We ran r²SCAN+rVV10 on YAgTe2 in P-421m and found that its lowest zone-centre optical mode frequency is 40 1/cm and its frequency of the highest phonon mode is 197 1/cm.